{"compound": "YScAu2Ge2", "space_group": "P3m1", "method": "DFT-HSE06", "remark": "doubtful: the average over energy may be far from the value at the Fermi level itself, and can even change the other way", "electronic DOS in a window of about ±0.2 eV centered on the Fermi energy [states/eV per atom]": 0.208}
{"compound": "PtCdLa₂O₆", "space_group": "R3̄", "system": "+1.2% uniaxial strain along [1-100]", "method": "DFT-HSE06", "theoretical minimum vertical band gap [eV]": 3.430, "elastic strain energy [meV per atom]": 0.744, "uniaxial normal stress (compression negative) [GPa]": 1.541}
{"compound": "Ba2SrNb3O9", "space_group": "Cmmm", "method": "SevenNet-l3i5 (machine-learned potential)", "bulk modulus [GPa]": 168}
{"compound": "Sn₃GeSi₈", "space_group": "Cm", "method": "PET-OMat-S (machine-learned potential)", "remark": "without LO-TO splitting", "highest-frequency Γ mode without LO–TO splitting [cm⁻¹]": 441}
{"compound": "zircon-type LuVO4", "space_group": "I41/amd", "system": "+1% uniaxial strain along [110]", "method": "DFT-r2SCAN", "remark": "doubtful", "directionally averaged hole effective mass (harmonic mean) [m0]": 6.539}
{"compound": "AlFe₄", "space_group": "I4/m", "method": "DFT-PBEsol", "spin polarization near EF [%]": -15.67, "maximum local spin moment [μB]": 2.128}
{"compound": "ScLa₂Te", "space_group": "R3̄m", "method": "SevenNet-l3i5 (machine-learned potential)", "lowest zone-center optical phonon frequency (negative if imaginary) [cm⁻¹]": 67.13}
{"compound": "PdPtCo₆", "space_group": "P4/mmm", "system": "+3.6% uniaxial strain along [110]", "method": "PBEsol+SOC", "net magnetization [μ_B/atom]": 1.4}
{"compound": "Hf5Au", "space_group": "C2/m", "method": "DFT-PBEsol", "E_form [eV/atom]": -0.2}
{"compound": "TiTaNbHfC₄", "space_group": "P1̄", "method": "DFT-HSE06", "electronic DOS in a window of about ±0.4 eV centered on the Fermi energy [states/eV per atom]": 0.229}
{"compound": "Sn₆Cu₃Au₂Co", "space_group": "P3m1", "method": "DFT-HSE06", "theoretical bandgap energy [eV]": 0.0}
{"compound": "AlHfGe", "space_group": "Cmcm", "system": "+0.75% biaxial strain in the (001) plane", "method": "LDA (VWN)", "electronic DOS in a window of about ±0.2 eV centered on the Fermi energy [states/eV per atom]": 0.426}